Relaxed structures from a DFT study of Mg on In's site next to P on In's site in InP (F-43m)

They can include metastable forms and reference structures, such as a clean host or a free molecule. Learned potentials proposed many of the starting structures, and made any amorphous part.

A periodic cell (In126MgP129, charge +1), relaxed in HSE06:
256
Lattice="-11.8044 11.8044 11.8044 11.8044 -11.8044 11.8044 11.8044 11.8044 -11.8044" pbc="T T T"
P 13.246 10.356 -10.32
In 8.887 11.83 -8.875
In 11.837 8.874 -8.833
P 7.379 7.379 -7.375
P 13.279 7.372 -7.361
P 10.328 10.332 -7.376
P 7.383 13.27 -7.384
In 11.803 5.899 -5.89
In 17.702 5.903 -5.905
In 8.859 8.858 -5.901
In 5.91 11.803 -5.907
P 13.282 4.422 -4.421
P 4.429 7.381 -4.429
P 10.322 7.373 -4.421
P 7.378 10.33 -4.425
P 4.428 13.276 -4.425
In 8.841 5.891 -2.953
In 5.904 8.854 -2.953
In 11.806 8.854 -2.955
In 2.952 11.794 -2.953
In 8.843 11.819 -2.954
In 5.876 14.783 -2.955
In 11.805 2.949 -2.949
In 2.956 5.909 -2.949
In 14.772 5.887 -2.949
P 7.374 1.477 -1.474
P 13.281 1.476 -1.473
P 4.429 4.433 -1.471
P 10.326 4.424 -1.477
P 16.256 4.404 -1.479
P 1.48 7.38 -1.469
P 7.377 7.377 -1.477
P 13.286 7.371 -1.482
P 4.428 10.326 -1.473
P 10.324 10.336 -1.483
P 1.476 13.27 -1.473
P 7.358 13.3 -1.478
P 4.373 16.284 -1.487
In 5.903 0.016 0.016
In 11.804 0.011 0.011
In 14.769 2.942 -0.003
In 2.941 2.95 -0.013
In 8.851 2.956 0.004
In 0.003 5.899 0.003
In 5.907 5.905 0.004
In 11.808 5.898 -0.011
In 2.962 8.849 0.011
In 8.852 8.858 -0.011
In -0.003 11.794 0.004
In 5.895 11.811 -0.004
In 2.938 14.767 -0.01
P 22.164 1.415 1.414
P 1.464 16.286 1.425
P 4.374 19.193 1.421
P 7.374 -1.474 1.477
P 13.281 -1.472 1.475
P 4.418 1.481 1.481
P 10.328 1.493 1.492
P 16.252 1.465 1.465
P 1.475 4.422 1.479
P 7.383 4.433 1.488
P 13.283 4.422 1.47
P -1.477 7.377 1.478
P 4.444 7.378 1.496
P 10.328 7.376 1.464
P 1.477 10.326 1.478
P 7.376 10.33 1.472
P -1.475 13.278 1.479
P 4.418 13.294 1.467
P 7.365 16.24 1.465
P -1.468 19.194 1.502
In 11.805 -2.949 2.949
In 14.769 -0.003 2.941
In -0.025 2.911 2.91
In 17.722 2.944 2.944
In -2.949 5.893 2.948
In 14.771 5.888 2.932
In 11.804 8.853 2.921
In 2.948 11.811 2.944
In 8.839 11.819 2.935
In -0.003 14.784 2.927
In 5.895 14.765 2.944
In 2.94 17.724 2.946
In 2.941 -0.013 2.95
In 8.851 0.004 2.956
In 5.899 2.952 2.952
In 11.809 2.97 2.97
In 2.949 5.897 2.951
In 8.862 5.91 2.955
In -0.001 8.85 2.952
In 5.924 8.856 2.973
In -2.957 11.801 2.959
In -2.958 17.702 2.964
P 13.282 -4.421 4.422
P 4.429 -1.471 4.432
P 10.326 -1.477 4.424
P 16.256 -1.478 4.404
P 1.475 1.48 4.421
P 7.383 1.488 4.433
P 13.283 1.47 4.422
P -1.471 4.413 4.413
P 4.437 4.434 4.434
P 16.237 4.421 4.421
P -4.425 7.379 4.426
P 1.475 7.375 4.426
P 13.28 7.377 4.402
P -1.473 10.33 4.427
P 4.424 10.331 4.424
P 10.33 10.328 4.405
P 1.474 13.301 4.408
P 7.375 13.288 4.422
P -1.477 16.23 4.43
P 4.418 16.24 4.415
P 10.338 4.47 4.47
P 7.426 7.386 4.474
In 11.803 -5.89 5.898
In 17.702 -5.905 5.903
In 8.841 -2.953 5.891
In 2.956 -2.948 5.909
In 14.771 -2.949 5.887
In 0.003 0.004 5.899
In 5.907 0.004 5.904
In 11.808 -0.011 5.898
In -2.949 2.948 5.893
In 14.771 2.932 5.887
In 2.949 2.952 5.896
In 8.862 2.955 5.91
In -5.887 5.891 5.89
In -0.003 5.892 5.892
In 5.906 5.91 5.91
In 11.869 5.92 5.92
In 14.719 8.792 5.936
In -2.944 8.852 5.903
In 2.942 8.856 5.899
In 8.876 8.916 5.927
In -5.913 11.795 5.916
In 0.001 11.817 5.891
In 5.888 11.818 5.889
In 11.737 11.778 5.939
In -2.958 14.75 5.905
In 2.952 14.762 5.899
P 7.379 -7.375 7.379
P 13.279 -7.36 7.372
P 4.429 -4.429 7.381
P 10.322 -4.421 7.372
P 1.48 -1.469 7.38
P 7.377 -1.476 7.377
P 13.286 -1.482 7.371
P -1.477 1.478 7.377
P 4.444 1.496 7.378
P 10.328 1.465 7.375
P -4.425 4.426 7.379
P 1.475 4.426 7.375
P 13.28 4.402 7.377
P 7.426 4.474 7.386
P -7.359 7.381 7.38
P -1.47 7.376 7.375
P 4.418 7.377 7.377
P -4.421 10.33 7.379
P 1.472 10.336 7.373
P 7.358 10.33 7.379
P -1.475 13.281 7.377
P 4.428 13.284 7.38
P -4.447 16.212 7.38
P 10.499 7.53 7.53
P 13.101 10.151 7.557
In 2.962 0.011 8.848
In -0.001 2.952 8.85
In 14.719 5.936 8.792
P 11.781 8.842 8.842
In 8.905 11.756 8.801
In 11.837 -8.833 8.874
In 8.859 -5.9 8.858
In 5.904 -2.952 8.854
In 11.806 -2.955 8.854
In 8.852 -0.011 8.858
In 11.804 2.921 8.853
In 5.924 2.973 8.856
In -2.944 5.903 8.851
In 2.942 5.899 8.855
In 8.876 5.927 8.916
In -5.883 8.861 8.861
In 0 8.856 8.855
In 5.877 8.853 8.853
In -2.947 11.808 8.858
In 2.947 11.806 8.851
In -5.934 14.733 8.857
In 5.942 14.723 8.857
In -8.903 11.815 8.95
P 10.53 10.141 10.141
P 13.101 7.557 10.151
P 10.328 -7.376 10.332
P 7.378 -4.425 10.33
P 4.428 -1.473 10.326
P 10.324 -1.483 10.335
P 1.477 1.478 10.325
P 7.376 1.472 10.33
P -1.473 4.427 10.33
P 4.424 4.425 10.33
P 10.33 4.405 10.327
P -4.421 7.379 10.33
P 1.472 7.374 10.335
P 7.358 7.379 10.33
P -7.37 10.329 10.329
P -1.472 10.336 10.335
P 4.423 10.332 10.331
P 7.448 13.228 10.321
P 13.246 -10.319 10.356
In 8.887 -8.875 11.83
In 5.91 -5.907 11.803
In 2.952 -2.953 11.794
In 8.843 -2.954 11.819
In -0.003 0.004 11.794
In 5.895 -0.003 11.811
In 2.948 2.945 11.81
In 8.839 2.935 11.819
In -2.957 2.959 11.801
In -5.913 5.916 11.795
In 0.001 5.892 11.816
In 5.888 5.89 11.818
In 11.737 5.939 11.777
In 8.905 8.801 11.755
In -2.947 8.859 11.808
In 2.947 8.851 11.806
In -8.903 8.951 11.815
Mg -11.759 11.77 11.769
In 5.929 11.792 11.792
P 7.448 10.321 13.228
P 7.383 -7.384 13.27
P 4.428 -4.424 13.275
P 1.476 -1.473 13.27
P 7.358 -1.478 13.3
P -1.475 1.479 13.277
P 4.418 1.467 13.294
P 1.475 4.409 13.3
P 7.375 4.423 13.287
P -1.475 7.377 13.281
P 4.428 7.38 13.283
In -2.958 5.905 14.75
In -5.934 8.857 14.733
In 5.942 8.858 14.722
In 5.876 -2.954 14.782
In 2.938 -0.009 14.766
In -0.003 2.927 14.783
In 5.895 2.944 14.765
In 2.952 5.899 14.762
P 7.365 1.466 16.24
P -1.477 4.431 16.229
P 4.418 4.415 16.24
P -4.447 7.38 16.211
P 4.373 -1.487 16.284
P 1.464 1.425 16.286
In 2.94 2.946 17.724
In -2.958 2.964 17.701
P 4.374 1.422 19.193
P -1.468 1.502 19.194

A periodic cell (In126MgP129, net moment 1 μB), relaxed in HSE06:
256
Lattice="-11.8044 11.8044 11.8044 11.8044 -11.8044 11.8044 11.8044 11.8044 -11.8044" pbc="T T T"
In 11.841 8.857 -8.858
P 7.375 7.377 -7.376
P 13.288 7.371 -7.371
P 10.347 10.321 -7.386
In 11.8 5.9 -5.9
In 8.853 8.852 -5.906
In 5.926 11.803 -5.928
P 7.366 4.421 -4.416
P 13.277 4.424 -4.425
P 4.417 7.359 -4.417
P 10.324 7.378 -4.426
P 7.377 10.325 -4.43
In 17.678 2.97 -2.97
In 8.844 5.898 -2.952
In 14.747 5.907 -2.951
In 5.896 8.843 -2.954
In 11.8 8.855 -2.951
In 2.962 11.808 -2.963
In 5.904 14.76 -2.959
In 2.953 17.725 -2.953
In 2.941 5.873 -2.94
In 8.851 11.801 -2.95
P 7.37 1.473 -1.474
P 13.272 1.473 -1.474
P 19.144 1.49 -1.488
P 4.363 4.347 -1.461
P 10.324 4.426 -1.476
P 16.22 4.432 -1.472
P 1.478 7.38 -1.478
P 7.349 7.351 -1.471
P 13.275 7.381 -1.474
P 4.426 10.328 -1.482
P 10.32 10.323 -1.473
P 1.481 13.28 -1.483
P 7.376 13.282 -1.48
P 4.428 16.237 -1.482
P 1.487 19.201 -1.457
In 11.795 -0.004 0.003
In 17.683 0.007 -0.005
In 2.865 2.867 0.034
In 8.845 2.944 -0.005
In 14.743 2.952 0
In 5.86 5.855 -0.007
In 11.798 5.902 -0.002
In 8.836 8.837 -0.005
In 2.952 8.855 0
In 0.003 11.809 0.001
In 5.899 11.805 -0.006
In 2.952 14.76 -0.006
In 0.009 17.712 -0.006
P 22.207 1.384 1.273
P 7.387 -1.475 1.482
P 13.274 -1.479 1.48
P 19.163 -1.468 1.47
P 4.426 1.452 1.473
P 10.33 1.484 1.481
P 16.221 1.478 1.479
P 1.469 4.44 1.468
P 7.373 4.423 1.476
P 13.275 4.43 1.477
P -1.479 7.385 1.478
P 4.426 7.372 1.472
P 10.322 7.376 1.473
P 1.479 10.331 1.477
P 7.371 10.326 1.468
P -1.48 13.278 1.478
P 4.424 13.28 1.471
P 1.475 16.232 1.474
P -1.456 19.192 1.482
P 4.437 19.169 1.487
In 2.96 -0.027 2.946
In 20.7 -0.042 2.902
In 0.041 2.902 2.894
In 5.895 2.945 2.943
In 17.71 2.945 2.947
In -2.947 5.898 2.947
In 11.803 8.85 2.948
In 8.85 11.801 2.94
In -0.004 14.758 2.948
In 5.899 14.755 2.945
In -2.95 17.712 2.95
In 11.803 -2.96 2.96
In 17.697 -2.958 2.958
In 8.856 0.003 2.953
In 14.746 -0.001 2.955
In 11.798 2.966 2.963
In 2.956 5.906 2.956
In 8.848 5.903 2.952
In 14.754 5.901 2.953
In 5.905 8.849 2.951
In -0.001 8.861 2.954
In -2.964 11.811 2.962
In 2.955 11.806 2.955
In 2.955 17.702 2.952
P 7.384 -4.428 4.429
P 13.279 -4.439 4.438
P 4.437 -1.484 4.433
P 10.333 -1.472 4.428
P 16.228 -1.477 4.428
P 1.483 1.457 4.417
P 7.378 1.482 4.428
P 13.277 1.482 4.43
P 19.23 1.462 4.376
P -1.465 4.372 4.372
P 4.429 4.427 4.426
P 16.239 4.424 4.423
P 10.331 4.452 4.448
P -4.423 7.371 4.422
P 1.474 7.377 4.425
P 7.384 7.385 4.437
P 13.281 7.379 4.426
P -1.482 10.33 4.428
P 4.433 10.327 4.432
P 10.322 10.33 4.414
P 1.47 13.279 4.423
P 7.373 13.276 4.418
P -1.481 16.232 4.427
P 4.426 16.225 4.428
In 5.897 -5.897 5.896
In 2.955 -2.952 5.905
In 14.755 -2.961 5.909
In 8.856 -2.947 5.899
In 0.001 0 5.905
In 5.908 0.003 5.904
In 11.805 0.004 5.905
In -2.944 2.942 5.891
In 2.951 2.951 5.896
In 8.853 2.962 5.905
In 14.756 2.959 5.902
In -5.906 5.91 5.905
In -0.002 5.874 5.873
In 5.906 5.906 5.905
In 11.803 5.942 5.933
In -2.963 8.858 5.906
In 2.952 8.853 5.906
In 8.868 8.861 5.911
In 14.734 8.87 5.914
In -0.008 11.807 5.901
In 5.912 11.804 5.91
In 11.818 11.779 5.892
In -2.965 14.756 5.903
In 2.943 14.754 5.898
In -5.906 17.696 5.905
In -5.95 11.832 5.951
P 4.427 -4.427 7.382
P 10.335 -4.422 7.373
P 1.477 -1.475 7.379
P 7.381 -1.474 7.38
P 13.283 -1.473 7.376
P -1.475 1.473 7.378
P 4.429 1.481 7.377
P 10.328 1.481 7.378
P 16.248 1.476 7.357
P -4.421 4.421 7.362
P 1.477 4.424 7.373
P 7.387 4.444 7.388
P 13.281 4.437 7.381
P -7.376 7.39 7.376
P -1.475 7.359 7.353
P 4.437 7.385 7.384
P 10.345 7.441 7.441
P -4.439 10.328 7.379
P 1.469 10.326 7.374
P 7.403 10.339 7.401
P -7.448 13.244 7.448
P -1.483 13.28 7.377
P 4.417 13.275 7.372
In 8.833 -5.874 8.835
In -2.95 5.899 8.846
In -0.009 8.843 8.841
In 8.854 11.877 8.845
In -5.932 14.722 8.831
In 11.743 -8.869 8.873
In 5.897 -2.943 8.854
In 11.806 -2.946 8.854
In 2.952 0.006 8.854
In 8.855 0.004 8.855
In 0.003 2.95 8.855
In 5.906 2.961 8.854
In 11.807 2.956 8.852
In 2.954 5.905 8.851
In 8.868 5.921 8.864
In -5.92 8.872 8.88
In 5.914 8.863 8.862
In 11.885 8.938 8.876
Mg -8.916 11.771 8.921
In -2.964 11.802 8.852
In 2.939 11.803 8.851
In -0.009 14.753 8.853
P 10.311 -7.339 10.315
P 7.37 -4.417 10.333
P 4.424 -1.47 10.331
P 10.331 -1.472 10.331
P 1.481 1.481 10.332
P 7.377 1.48 10.329
P -1.475 4.425 10.324
P 10.332 4.43 10.332
P 4.447 4.451 10.332
P -4.422 7.373 10.32
P 1.472 7.376 10.323
P 7.438 7.44 10.346
P -7.394 10.343 10.323
P -1.478 10.324 10.322
P 4.418 10.328 10.326
P 10.441 10.559 10.439
In 8.834 -8.832 11.738
P 11.724 -11.718 11.762
In 5.903 -5.904 11.805
In 11.797 -5.883 11.8
In 2.953 -2.953 11.807
In 8.85 -2.941 11.807
In 0.002 -0.004 11.804
In 5.901 0.006 11.807
In -2.949 2.949 11.802
In 2.965 2.963 11.804
In 8.855 2.954 11.806
In -5.893 5.902 11.801
In -0.001 5.9 11.802
In 5.935 5.936 11.805
In -8.806 8.867 11.805
In -2.954 8.851 11.801
In 2.942 8.852 11.804
In 8.915 8.921 11.847
In -5.907 11.769 11.786
P 7.39 -7.392 13.275
P 4.43 -4.429 13.284
P 1.478 -1.476 13.28
P 7.373 -1.472 13.284
P -1.474 1.474 13.276
P 4.428 1.48 13.282
P -4.423 4.423 13.28
P 1.477 4.428 13.276
P 7.38 4.433 13.281
P -1.473 7.378 13.278
P 4.425 7.38 13.277
P -10.328 10.338 13.255
In 5.898 -2.945 14.765
In 2.953 0 14.762
In 0.008 2.945 14.754
In 5.901 2.955 14.764
In -2.948 5.903 14.752
In 2.952 5.897 14.758
In -5.892 8.849 14.753
P 4.426 -1.472 16.241
P 1.478 1.478 16.232
P 7.358 1.47 16.247
P -1.47 4.428 16.224
P 4.417 4.423 16.237
In 2.976 2.919 17.733
In -2.962 2.963 17.684
In 0.006 5.878 17.725
P -1.48 1.484 19.143
P 1.497 -1.434 19.18
P -4.433 4.431 19.175
P 1.467 4.383 19.21
P 1.23 1.334 22.257

A periodic cell (In126MgP129, charge -1), relaxed in HSE06:
256
Lattice="-11.8044 11.8044 11.8044 11.8044 -11.8044 11.8044 11.8044 11.8044 -11.8044" pbc="T T T"
In 8.911 11.74 -8.897
P 7.379 7.377 -7.377
P 13.288 7.371 -7.371
P 10.372 10.298 -7.398
In 11.805 5.907 -5.907
In 8.869 8.857 -5.918
In 5.932 11.808 -5.931
P 7.364 4.42 -4.415
P 13.274 4.425 -4.425
P 4.423 7.366 -4.42
P 10.325 7.376 -4.426
P 7.384 10.326 -4.437
In 17.691 2.959 -2.959
In 8.844 5.898 -2.953
In 14.749 5.904 -2.952
In 5.903 8.848 -2.958
In 11.803 8.856 -2.957
In 2.962 11.81 -2.962
In 8.853 11.802 -2.954
In 5.904 14.761 -2.958
In 2.947 5.88 -2.943
In 2.95 17.735 -2.938
P 7.365 1.471 -1.472
P 13.275 1.474 -1.475
P 19.159 1.486 -1.487
P 4.36 4.35 -1.459
P 10.322 4.425 -1.475
P 16.222 4.431 -1.473
P 1.478 7.378 -1.477
P 7.351 7.353 -1.472
P 13.275 7.381 -1.475
P 4.428 10.328 -1.482
P 10.321 10.322 -1.475
P 1.482 13.282 -1.482
P 7.378 13.281 -1.481
P 4.43 16.236 -1.481
P 1.509 19.21 -1.434
In 11.794 0 -0.001
In 17.694 0.014 -0.013
In 8.84 2.943 -0.005
In 14.748 2.952 0.001
In 5.86 5.854 -0.01
In 11.798 5.901 -0.003
In 8.838 8.838 -0.006
In 2.951 8.854 -0.002
In 0.001 11.811 -0.002
In 5.899 11.807 -0.005
In 2.951 14.766 -0.003
In 0.009 17.729 -0.006
In 2.871 2.866 0.056
P 7.378 -1.475 1.482
P 13.276 -1.474 1.475
P 4.411 1.432 1.495
P 10.327 1.483 1.481
P 16.225 1.477 1.479
P 1.469 4.447 1.475
P 7.365 4.417 1.476
P 13.275 4.428 1.476
P -1.478 7.384 1.479
P 4.426 7.373 1.471
P 10.321 7.374 1.473
P 1.475 10.331 1.474
P 7.372 10.326 1.468
P -1.479 13.28 1.479
P 4.424 13.282 1.471
P 1.476 16.239 1.476
P -1.433 19.2 1.505
P 4.431 19.174 1.486
In 2.898 -0.126 2.883
In 0.066 2.891 2.911
In 5.883 2.93 2.94
In 17.711 2.949 2.949
In 8.844 5.897 2.949
In 5.905 8.849 2.949
In 2.949 11.808 2.949
In 8.851 11.801 2.943
In -0.001 14.764 2.947
In 5.903 14.756 2.947
In -2.935 17.722 2.946
In 0.137 20.717 2.887
In 11.801 -2.952 2.952
In 17.703 -2.957 2.956
In 8.849 0 2.95
In 14.749 0.001 2.954
In 11.797 2.964 2.962
In -2.949 5.9 2.95
In 2.956 5.906 2.957
In 14.753 5.901 2.954
In 11.802 8.85 2.95
In -0.003 8.859 2.955
In -2.963 11.812 2.963
In 2.963 17.708 2.959
P 7.387 -4.432 4.431
P 13.282 -4.425 4.424
P 4.433 -1.484 4.43
P 10.33 -1.471 4.427
P 16.231 -1.474 4.427
P 1.51 1.433 4.41
P 7.378 1.482 4.429
P 13.278 1.483 4.43
P 19.236 1.459 4.37
P -1.461 4.372 4.37
P 4.429 4.425 4.427
P 16.237 4.425 4.427
P 10.33 4.45 4.446
P -4.424 7.375 4.427
P 1.473 7.377 4.427
P 7.383 7.38 4.433
P 13.28 7.377 4.426
P -1.483 10.33 4.43
P 4.423 10.325 4.422
P 10.322 10.328 4.415
P 1.47 13.281 4.424
P 7.376 13.278 4.419
P -1.48 16.231 4.43
P 4.43 16.222 4.432
In 5.903 -5.903 5.902
In 2.962 -2.96 5.899
In 14.758 -2.957 5.907
In 8.855 -2.948 5.901
In 0.002 -0.001 5.889
In 5.898 -0.002 5.895
In 11.803 0.004 5.904
In -2.941 2.941 5.887
In 2.95 2.937 5.888
In 8.851 2.96 5.905
In 14.753 2.963 5.906
In -5.909 5.912 5.909
In -0.005 5.873 5.873
In 5.904 5.902 5.903
In 11.8 5.941 5.934
In -2.968 8.862 5.913
In 2.951 8.853 5.907
In 8.865 8.857 5.909
In 14.733 8.869 5.917
In -0.008 11.808 5.902
In 5.899 11.806 5.895
In 11.809 11.787 5.903
In -2.965 14.756 5.904
In 2.945 14.755 5.901
In -5.901 17.7 5.902
In -5.954 11.834 5.955
P 4.431 -4.431 7.385
P 10.333 -4.421 7.373
P 1.478 -1.477 7.372
P 7.379 -1.471 7.378
P 13.283 -1.472 7.376
P -1.471 1.471 7.375
P 4.432 1.48 7.379
P 10.329 1.482 7.379
P 16.249 1.476 7.357
P -4.419 4.42 7.36
P 1.478 4.42 7.368
P 7.387 4.444 7.389
P 13.282 4.443 7.386
P -7.377 7.39 7.379
P -1.476 7.361 7.355
P 4.434 7.381 7.384
P 10.347 7.44 7.44
P -4.448 10.327 7.386
P 1.469 10.327 7.375
P 7.374 10.331 7.37
P -1.485 13.279 7.379
P 4.418 13.276 7.374
In 8.845 -5.887 8.845
In 2.95 0.002 8.848
In -2.953 5.899 8.847
In 2.951 5.9 8.848
In -0.01 8.844 8.843
In 8.846 11.828 8.835
In -5.937 14.721 8.835
In 11.807 -8.849 8.851
In 5.9 -2.945 8.853
In 11.807 -2.95 8.853
In 8.854 0.003 8.853
In 0.003 2.949 8.85
In 5.907 2.959 8.853
In 11.807 2.96 8.853
In 8.869 5.923 8.864
In -5.935 8.877 8.898
In 5.914 8.86 8.858
In 11.899 8.924 8.889
Mg -8.917 11.752 8.928
In -2.969 11.803 8.854
In 2.944 11.803 8.852
In -0.008 14.754 8.852
P 10.318 -7.356 10.313
P 7.373 -4.417 10.33
P 4.424 -1.471 10.329
P 10.33 -1.473 10.329
P 1.481 1.48 10.33
P 7.379 1.48 10.33
P -1.474 4.424 10.323
P 4.446 4.449 10.332
P 10.335 4.433 10.334
P -4.423 7.372 10.321
P 1.472 7.376 10.323
P 7.437 7.439 10.347
P -7.411 10.324 10.347
P -1.48 10.324 10.323
P 4.421 10.327 10.327
P 10.415 10.507 10.413
P 11.028 -11.02 11.058
In 8.825 -8.822 11.78
In 5.89 -5.889 11.803
In 11.788 -5.893 11.793
In 2.947 -2.947 11.805
In 8.85 -2.944 11.808
In -0.001 -0.001 11.803
In 5.901 0.005 11.806
In -2.95 2.951 11.803
In 2.964 2.961 11.803
In 8.857 2.958 11.805
In -5.904 5.912 11.807
In -0.003 5.901 11.802
In 5.936 5.935 11.801
In -2.962 8.853 11.805
In 2.945 8.853 11.802
In -5.929 11.772 11.786
In -8.874 8.935 11.906
In 8.926 8.906 11.863
P 10.39 -10.389 13.121
P -10.46 10.463 13.135
P 7.363 -7.362 13.282
P 4.421 -4.419 13.286
P 1.474 -1.473 13.281
P 7.374 -1.471 13.284
P -1.475 1.476 13.278
P 4.429 1.481 13.282
P -4.426 4.426 13.276
P 1.476 4.428 13.276
P 7.386 4.438 13.281
P -1.476 7.379 13.277
P 4.427 7.381 13.275
P 7.36 10.333 13.273
In 5.898 -2.943 14.767
In 2.952 0.001 14.764
In 0.009 2.945 14.758
In 5.907 2.958 14.759
In -2.949 5.9 14.753
In 2.954 5.899 14.755
In -5.9 8.843 14.759
P 4.425 -1.472 16.242
P 1.478 1.477 16.235
P 7.357 1.47 16.248
P -1.472 4.427 16.224
P 4.424 4.425 16.231
In 2.981 2.924 17.727
In -2.95 2.951 17.697
In 0.003 5.898 17.705
P 1.494 -1.441 19.176
P -1.474 1.483 19.16
P -4.427 4.426 19.18
P 1.481 4.424 19.17
P 4.349 1.439 19.255
P 1.274 1.364 22.237
